Computed values

When a Pca2_1 HfO₂ (111) slab in vacuum (5 cation layers) (polar axis c, with 1 × (O²⁻ added on the positive face and O²⁻ taken off on the negative face) per 45 Å² cell) is calculated with one-shot HSE06 on r2SCAN+rVV10 orbitals and geometries (remark: not checked against measurements; the k-mesh can miss a band edge), the ionization energy at the positive polar face is 7.13 eV, the IE of the P⁻ face is 6.28 eV, the electron affinity of the positive polar surface is 2.41 eV, the electron affinity E_vac − E_C on the side with negative bound polarization charge is 1.56 eV and the calculated bandgap energy (counting any surface states) is 4.72 eV. We ran LAK on r2SCAN geometries on an In atom (bonded to 5 O; 3.48 Å from the defect) at an O vacancy holding one H (charge +1; as H on metal; the missing O was bonded to 2 In and 2 Zn; nearest metals Zn at 2.0 Å, Zn at 2.0 Å, In at 2.1 Å, Zn at 3.2 Å and Ga at 3.3 Å) in amorphous InGaZnO₄ quenched at 270 K/ps (remark: such values missed their lab check, which had only other elements; a learned potential made the glass; includes a lasting rearrangement of the glass) and found that its ¹¹⁵In NMR quadrupolar coupling parameter C_Q is -190 MHz. When the gas-phase ion-pair formation e⁻ + InMe(OH2) → In(OH2)⁺ + CH3⁻ + e⁻ is calculated with CCSD(T)//ωB97X-D3(BJ) (remark: not checked against measurements), the thermochemical threshold at 0 K is 7.28 eV. When the (110) surface of Al3Sc in Pm-3m (outer planes as cut: Al2/AlSc/Al2/AlSc at depths of 0.0/1.4/2.9/4.3 Å) is calculated with rev-vdW-DF2 (remark: not checked against measurements), the surface energy γ (at mid-range chemical potentials) is 1.50 J/m2, the surface energy γ (Al-poor limit) is 1.65 J/m2 and the surface energy γ (Al-rich limit) is 1.36 J/m2. We ran B2GP-PLYP-D3(BJ)//ωB97X-D3(BJ) on the dissociative attachment process e + CF₃O → O⁻ + CF₃ in the gas phase (parent molecule: trifluoromethoxy radical) (remark: not checked against measurements) and found that its thermochemical threshold at 0 K is 2.68 eV. We ran LAK on r2SCAN geometries on an O vacancy (charge +1; the missing O was bonded to 2 Ga and 1 Zn; nearest metals Ga at 1.7 Å, Zn at 2.0 Å, Ga at 2.6 Å, Zn at 3.4 Å and Ga at 3.5 Å) in In-Ga-Zn oxide (amorphous, 1:2:1 metal atomic ratio) (remark: not checked against measurements; a learned potential made the glass; this form is never the stable one in HSE06) and found that its second-moment width √M_2 of the full In, Ga and H ESR hyperfine envelope is 140.0 mT, its standard deviation of the complete electron paramagnetic resonance line shape from hyperfine coupling to all indium, gallium and hydrogen nuclei but the single largest contributor is 6.3 mT and its normalized participation ratio of the spin density (~170-atom cell) is 0.024. We ran r2SCAN meta-GGA on an O atom (neighbours Ga at 1.88 Å (which has 4 O), Zn at 2.06 Å (4 O), In at 2.11 Å (5 O); 2.51 Å from the defect) at an O vacancy holding two H (charge +1; as two H on metals; the missing O was bonded to 1 Ga and 2 Zn; nearest metals Ga at 1.9 Å, Zn at 2.0 Å, Zn at 2.2 Å, Zn at 3.2 Å and Ga at 3.3 Å) in In-Ga-Zn oxide (amorphous, 1:1:2 metal atomic ratio) (remark: a learned potential made the glass; the structure isn't a minimum in HSE06; this form is never the stable one in HSE06) and found that its isotropic component of the ¹⁷O hyperfine tensor is -9.7 MHz, its principal ¹⁷O hyperfine coupling constant of smallest magnitude is 4.0 MHz, its intermediate-magnitude principal value of the ¹⁷O hyperfine tensor is 4.3 MHz and its ¹⁷O hyperfine tensor eigenvalue of greatest magnitude is -37.4 MHz. When gaseous AlCpH2 (name: (cyclopentadienyl)dihydridoaluminium) is calculated with ωB97M-V//ωB97X-D3(BJ) (remark: the ion is at best metastable), the Al 3p character of the added electron's orbital after structural rearrangement of the anion is 67 %, the Al 3s character of the added electron's orbital after structural rearrangement of the anion is 13 %, the C 2p character of the added electron's orbital after structural rearrangement of the anion is 9 %, the H 1s character of the added electron's orbital after structural rearrangement of the anion is 6 % and the √⟨r²⟩ for the orbital holding the added electron in the rearranged anion is 2.3 Å. We ran r2SCAN meta-GGA on V_O with added N near the a-Al₂O₃/a-InGaZnO₄ interface (1.2 Å into the amorphous Al2O3 from interface 1) (remark: one site in one model; includes a wider rearrangement of the stack; a lower structure may be missing; not checked against measurements) and found that its energy required to remove the N atom to a free neutral atom at fixed defect charge +2 is 1.73 eV, its detachment energy of nitrogen as a free atom when the Fermi level lies at midgap of amorphous InGaZnO₄ is 1.73 eV and its binding energy of N relative to a free N atom (positive if bound), Fermi level at the CBM of amorphous InGaZnO₄ is 3.09 eV. When Rh₄Pb₅ in Fmmm (r2SCAN structure, axes a < b < c) is calculated with r2SCAN + Boltzmann transport with a constant mean free path (remark: not checked against measurements), the relative resistivity change in a transverse magnetic field (orbital effect, averaged over three axes, B times mean free path of 100 T nm) is 4.9 %, the relative resistivity change in a transverse magnetic field (orbital effect, averaged over three axes, B times mean free path of 1000 T nm) is 86 %, the orbital Δρ/ρ (B ∥ I, three-axis average, Bℓ = 100 T nm) is 2.5 % and the orbital Δρ/ρ (B ∥ I, three-axis average, Bℓ = 1000 T nm) is 28 %. When the reaction HBr(g) → Br(surface) + 1/2 H2(g) on Cu(111) + 9.1 Br/nm² (adsorbed on the bare surface) (0.66 nm² cell) is calculated with r2SCAN+rVV10 (remark: this method missed its lab check; a rebuilt layer, which a real surface needn't reach), the ΔE_r averaged over coverage from 0 to this value is -1.07 eV. We ran HSE06 + Boltzmann transport with a constant mean free path on Y₄Rh₉Si₅ in R-3m (r2SCAN structure) (remark: the same calculation in r2SCAN missed its lab check; so anisotropic that a polycrystal's value can lie far from the mean) and found that its 295 K ordinary Hall coeff. (low field, B along a, − for electrons, + for holes) is 3.94 ×10⁻¹⁰ m³/C, its weak-field ordinary Hall constant at 295 K for a c-axis field (positive if hole-like) is 10.5 ×10⁻¹⁰ m³/C and its orientationally averaged weak-field ordinary Hall coefficient at 295 K is 6.12 ×10⁻¹⁰ m³/C. We ran optB88-vdW//rev-vdW-DF2 on N(CH3)2 adsorbed on Si-terminated tetragonal MoSi2(112) (remark: the same calculation in rev-vdW-DF2 missed its lab check) and found that its formation energy taking CH₄(g), NH₃(g) and H₂(g) as reference states is 0.54 eV. We ran r2SCAN on r2SCAN+rVV10 geometries on a free-standing (100) film of 6 cation layers cut from polar orthorhombic (Pca21) HfO2 (polar axis c, 1×2 cell, bare, doped with 1 Ti for Hf per 51 Å² cell, dopants in the outermost cation layer) (remark: not checked against measurements) and found that its solution energy relative to rutile TiO₂ and monoclinic HfO₂ is -0.671 eV per Ti and its vacuum-level step change ΔΔE_vac (doped minus undoped, dopant side minus opposite side) is 0.83 eV. When Si DB with Si_2O backbonding near the interface of HfO₂/SiO₂/Si(001) (0.6 Å into the Si from interface 1, the upper (001) face of Si against SiO2, total charge 0, reaction: Si-H + HF → Si-F + H2) is calculated with HISS + transition-state theory with a kT/h prefactor (remark: one path at one site in one model; not checked against measurements), the order of magnitude, log10(k/s⁻¹), of the forward rate with zero-point vibrational energy correction at 125 °C is 3.2, the order of magnitude, log10(k/s⁻¹), of the forward rate with zero-point vibrational energy correction at 400 °C is 7.4, the log10(k_rev/s⁻¹) with zero-point energy correction at 125 °C is -22.9 and the log10(k_rev/s⁻¹) with zero-point energy correction at 400 °C is -8.0. When an In atom (bonded to 5 O; 3.54 Å from the defect) at an O vacancy holding one H (charge -1; as H on metal; the missing O was bonded to 1 In, 1 Ga and 2 Zn; nearest metals In at 1.9 Å, Ga at 1.9 Å, Zn at 2.4 Å, Zn at 2.4 Å and Zn at 3.4 Å) in In-Ga-Zn oxide (amorphous, 2:1:3 metal atomic ratio) is calculated with r2SCAN meta-GGA (remark: such values missed their lab check, which had only other elements; a learned potential made the glass; it may ionize in a larger cell; metals trap two of the electrons, and in HSE06 such forms are almost never as stable as charge +1), the ¹¹⁵In NMR quadrupolar coupling parameter C_Q is -299 MHz and the quadrupolar asymmetry is 0.88. When the gas-phase ligand-exchange reaction Ni(CH₂CHCH₂)₂ + Si₂H₆ → NiH(CH₂CHCH₂) + CH₂CHCH₂SiH₂SiH₃ is calculated with transition-state theory with Eckart tunneling on PW6B95-D3(BJ)//ωB97X-D3(BJ) (remark: not checked against measurements), the decadic logarithm of the reaction rate constant in cm³ per molecule per second at 100 °C in the high-pressure limit is -27.0, the decadic logarithm of the reaction rate constant in cm³ per molecule per second at 200 °C in the high-pressure limit is -22.9, the decadic logarithm of the reaction rate constant in cm³ per molecule per second at 300 °C in the high-pressure limit is -21.0 and the decadic logarithm of the reaction rate constant in cm³ per molecule per second at 400 °C in the high-pressure limit is -20.0. When the Si-terminated NiSi₂(111) slab with Ti substituted at one Si site 4.6 Å below the surface is calculated with rev-vdW-DF2, the z(Ti) − z(top atoms of clean surface) is -4.57 Å, the shift of Ti from its lattice site is 0.05 Å, the shortest d(Ti–Ni) is 2.41 Å, the shortest d(Ti–Si) is 2.70 Å, the Bader charge on Ti is 1.26 e and the maximum host-atom displacement is 0.15 Å. When the etch reaction ZnCl2(s) + 2 CH4(g) → Zn(CH3)2(g) + 2 HCl(g) of solid ZnCl₂ in Pna21 is calculated with ωB97M-V//r2SCAN+rVV10 (remark: only r2SCAN+rVV10 has a lab check's verdict), the overall energy of reaction per atom etched is 4.62 eV. When the reaction Mg-O + H2O → Mg-OH + H-O of one molecule with one Mg-O bond in amorphous MgSiO3 (at one 2.35 Å bond picked as typical, with the attacked Mg bonded to 6 O, and the leaving O to 1 Si and 3 Mg at angles of 79°, 113° and 126° to the bond) is calculated with PBE0-D3(BJ) on r2SCAN+rVV10 geometries (remark: a learned potential made the glass; the molecule falls apart with no barrier), the calculated E_g(Γ) of the product cell is 6.31 eV. When the reaction HfCl4 → HfCl3* + Cl* (opening one of the surface's Si-O bonds) on amorphous SiO₂ with 4.1 Si-CH₃ groups/nm² (1.45 nm² cell) is calculated with ωB97M-V//r2SCAN+rVV10 (remark: r2SCAN+rVV10 missed its lab check on barriers; an unconfirmed saddle; may include the release of crowding strain; one patch of a glass that a learned potential made; the slab may have a lower form), the E_TS − E_IS, with the adsorbed state as initial state (IS) is 1.96 eV and the apparent barrier (transition state vs. separated reactants) is 0.89 eV. When the surface reaction Ru(C₆H₆)(chd)(ads) → Ru(C₆H₆)(ads) + chd(ads) on Ru(0001) (chd: 1,3-cyclohexadiene) is calculated with r2SCAN+rVV10//rev-vdW-DF2 (remark: this method puts whole depositions too far uphill), the reaction energy with each species adsorbed separately is -2.45 eV. When In single atom + V_Se(top) + V_Se(bottom), nearest pair, in free-standing 1T-HfSe₂ monolayer (where it lands) is calculated with r2SCAN+rVV10 (remark: this method missed its lab check), the distance from the sheet's mid-plane is 2.63 Å. When an O vacancy in amorphous In-Zn oxide (In:Zn = 2:1) (168-atom sample no. 1, Fermi level at the conduction band minimum, against ½O2) is calculated with HISS (remark: a learned potential made the glass; not checked against measurements), the formation energy at the most stable site in charge state +2 is 2.21 eV and the formation energy at the most stable site in charge state 0 is 2.39 eV.